Simulation summary

At the r2SCAN+U level, Ni3FeSn2(PO4)6 in R3 shows a Fe-projected spin moment magnitude from a calculation with spin-orbit coupling of 3.94 μ_B and a total spin moment M$_{spin}$ with spin–orbit coupling (SOC) of 2.00 μB per formula unit.
At the r²SCAN level, AgPtPd$_{14}$ in Amm2 shows a nearest-neighbour bond length d(Pd–Ag) of 2.76 Å, a Pd–Pd nearest-neighbor distance of 2.76 Å and a nearest-neighbour bond length d(Pd–Pt) of 2.77 Å.
According to r²SCAN, Au$_{5}$Pt in C2/m has an average Bader volume of Pt of 17.2 Å^3 and an average Bader volume of Au of 17.1 Å^3.
At the r²SCAN level, PtY$_{6}$P$_{2}$S$_{3}$ in C2/m shows a (ρλ)_max (worst transport axis) of 41.0 ×10⁻¹⁶ Ω m².
According to r²SCAN, Pd$_{12}$VHf$_{3}$ in P4/mmm has a V-projected spin moment magnitude from a calculation with spin-orbit coupling of 1.89 μ_B and a total spin moment M$_{spin}$ with spin–orbit coupling (SOC) of 1.76 μB per formula unit.
At the r²SCAN level, Y2ZnAl2 in P4/mbm shows a volume-normalised absorption cross-section of a small spherical particle in water over 400–700 nm of 16 μm²/μm³ and a volume-normalised absorption cross-section of a small spherical particle in water over 700–1350 nm of 5.1 μm²/μm³.
According to r²SCAN, IrMoTa$_{2}$ in Fm-3m has a plasma energy of 4.69 eV, a v$_{F}$,rms of 4.42 ×10⁵ m/s and a bulk resistivity × electron mean free path of 10.5 ×10⁻¹⁶ Ω m².
At the r2SCAN+U+rVV10 level, CrVI6 in C2/c shows a Cr-projected spin moment magnitude from a calculation with spin-orbit coupling of 3.21 μ_B, a V-projected spin moment magnitude from a calculation with spin-orbit coupling of 2.05 μ_B and a total spin moment M$_{spin}$ with spin–orbit coupling (SOC) of 5.04 μB per formula unit.
According to r2SCAN shifted to the HSE06 gap, Ga$_{2}$Ca$_{2}$GeO$_{7}$ in P2$_{1}$ has a refractive index in the long-wavelength limit of 1.74, an ε$_{inf}$ of 3.04, a refractive index at 589 nm of 1.77, a static electronic birefringence of 0.041, a Δn(589 nm) of 0.042 and a V-number of 45.
According to HSE, CuBaSb in I4$_{1}$md has a calculated energy gap of 0.8 eV.
According to r²SCAN, Hf$_{2}$Sc$_{3}$MgN$_{6}$ in C2/m has an ε′(633 nm) of 3.6 and an imaginary permittivity ε″ at 633 nm of 0.44.
According to r2SCAN+SOC, Cs4TeSe in P4/mmm has an energy separation of the spin-split valence bands of 0.00 meV, a linear-in-k valence-band spin-splitting parameter of 0.00 eV Å, a magnitude of the conduction-band spin splitting of 0.00 meV and a coefficient α of the linear-in-k spin splitting in the conduction band of 0.00 eV Å.